Computed values

With HSE06, we obtain for the arsenic vacancy with 2 added fluorine atoms near the interface of Al₂O₃ on Ga-terminated GaAs(001) (1.7 Å into the GaAs from interface 1, its upper cation-terminated (001) face against Al₂O₃) (remark: one site in one model; the defect moves or rebonds away from this site; includes a wider rearrangement of the stack; a lower state of another sort isn't counted; not checked against measurements) a binding energy (positive if bound) relative to 2 separate atoms of interstitial F 8.4 Å into the GaAs (Fermi level at the VBM of GaAs) of 4.68 eV and a binding energy (positive if bound) relative to 2 separate atoms of interstitial F 8.4 Å into the GaAs (Fermi level at mid-gap of GaAs) of 4.12 eV.